DFT results

Ba₂LaFe₃O₉ in #164, neutral vacant O site (Va(O)) (site 1 of 2), 45-atom cell
functional: DFT-r2SCAN
N(E) within ~0.4 eV of EF: 0.219 states/eV per atom
spin polarization near the Fermi level: -22.54 %
total spin moment per cell: 39.18 μB
largest on-site spin moment: 3.677 μB

ordered In₀.₂Ga₀.₄Al₀.₄P in #8, (010)-oriented surface, 5.9 Å film
functional: DFT-HSE06
IP: 5.98 eV

Ta₂Mo in #139
functional: DFT (LDA)
N(E) within ~0.2 eV of EF: 0.944 states/eV per atom
avg. Fermi velocity vF: 4.930 10⁵ m/s

In6NP3As2 in Cm
functional: DFT-r2SCAN
mean bond length at the P site for 4-fold coordination: 2.566 Å

In₃Te₄ in #166, In-site Cd (Cd(In)) (site 1 of 2), 1 in 12
functional: r²SCAN+D3(BJ)
energy of substitution: 0.04 eV

Cu3Au-type Ni₃Sn, Ni-site W (W(Ni)), 1 in 24
functional: AM05
N(E) within ~0.4 eV of EF: 0.774 states/eV per atom

ScRu3Sn2 in P-3m1, neutral Sn vacancy (site 2 of 3), 36-atom cell
functional: DFT-PBEsol
remark: doubtful
N(E) within ~0.4 eV of EF: 0.771 states/eV per atom

Mn₂B in #140, (100)-oriented surface, 5.0 Å film
functional: DFT (LDA)
remark: doubtful
net magnetic moment μ: 0.84 μB per atom

ordered Ni₃Sn₀.₅Ge₀.₅Se₄ in #44
functional: DFT-r2SCAN
N(E) within ~0.4 eV of EF: 0.821 states/eV per atom
alloy formation enthalpy from the Amm2 parent compounds Ni₃GeSe₄ and Ni₃SnSe₄: 1.548 meV/atom

Cu₆MnO₈ in #139, Cu-site Al (Al(Cu)), 1 in 12
functional: DFT-r2SCAN
remark: doubtful: the cells may be in different spin or electronic states, so their differences needn't come from the stated change
spin polarization near the Fermi level: 21.86 %
total spin moment per cell: 13.91 μB

Al₄In₂PSb₅ in #39
functional: DFT-PBEsol
cell volume per atom: 29.3 Å3/atom

TaNbGe in Pnma
functional: DFT-HSE06
N(E) within ~0.4 eV of EF: 0.302 states/eV per atom

NaTbS₂ in #166, neutral vacant Tb site (Va(Tb)), 28-atom cell
functional: DFT-PBEsol
total spin moment per cell: 39 μB
largest on-site spin moment: 6.032 μB

KP₂BiS₆ in #4, S-site Br (Br(S)) (site 2 of 6), 1 in 24
functional: PET-OMat-S+D3(BJ) (machine-learned potential)
remark: doubtful: it relaxed to a cell whose proportions differ from the given one's by over 8%
energy of substitution: 0.00 eV

NbWSe₃Te in #156, neutral vacant Se site (Va(Se)) (site 2 of 6), 48-atom cell, from the pure elements
functional: DFT-HSE06
remark: doubtful: it includes the strain energy of another functional's geometry
ΔEf: 3.73 eV

MnAl₆ in #63
functional: optB88-vdW
N(E) within ~0.4 eV of EF: 0.334 states/eV per atom

In₈N₃As₅ in #25, neutral vacant In site (Va(In)) (site 2 of 5), 32-atom cell
functional: vdW-DF-cx
remark: doubtful: the moment doesn't fit the electron count, so bands are partly filled on this k-mesh
calculated HOMO-LUMO energy gap ΔEHL: 0.000 eV

La₂PbI₂ in #164, 2D sheet, 2 layers
functional: HSE06+D3(BJ)
calculated lowest direct bandgap: 0.763 eV
harmonic mean of the directional hole effective masses: 0.442 mₑ

Y₃RhPd₂InSn₂ in #38, (010)-oriented surface, 6.6 Å film
functional: DFT-r2SCAN
work function Φ: 3.43 eV

MnPd₂Pt₂Zn₃ in #47
functional: r²SCAN+rVV10
formation energy per atom: -0.62 eV per atom

Tl4CdHgSe4 in P2/m
functional: DFT (LDA)
formation energy per atom: -0.26 eV per atom

Zr3Te in P4/mmm, (110) surface, 5.2 Å film
functional: DFT-HSE06
calculated VBM–CBM gap: 0.00 eV

Fe₃CoNi in #99, (110)-oriented surface, 5.2 Å film
functional: HISS
N(E) within ~0.2 eV of EF: 0.173 states/eV per atom
spin polarization near the Fermi level: 21.67 %
largest on-site spin moment: 3.383 μB

LaRuIrP₂ in #129, neutral vacant Ru site (Va(Ru)), 30-atom cell
functional: DFT-r2SCAN
N(E) within ~0.4 eV of EF: 0.406 states/eV per atom

Y₅Sn₃ in #193, Y-site Sr (Sr(Y)) (15-fold site), 1 in 20
functional: BEEF-vdW
remark: doubtful: it includes the strain energy of another functional's geometry
energy of substitution: 0.63 eV

VCo₉Al₂ in #123, neutral antisite Al on the vanadium sublattice (Al(V)), 48-atom cell, from the pure elements
functional: DFT-PBEsol
remark: doubtful
ΔEf: 0.34 eV

Hf₄SiN₂ in #63, Si-site In (In(Si)), 1 in 4
functional: r²SCAN+SOC
remark: doubtful: it includes the strain energy of another functional's geometry
energy of substitution: 1.96 eV

Tl₂CuAsO₄ in #4, As-site Sb (Sb(As)), 1 in 4
functional: DFT-r2SCAN
remark: doubtful: two programs disagree under PBEsol
energy of substitution: 1.03 eV

Ti₃C₂Si MAX phase, Ti-site Zn (Zn(Ti)) (6-fold site), 1 in 24
functional: DFT-PBEsol
N(E) within ~0.4 eV of EF: 0.288 states/eV per atom

SrPt₃P in #12, Sr-site Ba (Ba(Sr)), 1 in 6
functional: DFT-r2SCAN
remark: doubtful: the cells may differ in a second way, such as a distortion that only some of them made, so their differences needn't come from the stated change
doped-site bond distance d_avg, averaged over the 16 nearest neighbours: 3.364 Å
atomic volume change ΔΩ/Ω0: 1.607 %

ordered NbAs₀.₃₇₅P₀.₆₂₅ in #35, neutral vacant P site (Va(P)) (site 2 of 3), 32-atom cell
functional: DFT-PBEsol
N(E) within ~0.4 eV of EF: 0.396 states/eV per atom

KRhSe₂ in #164, (101̄0)-oriented surface, 16.5 Å film
functional: DFT-HSE06
calculated lowest direct bandgap: 1.432 eV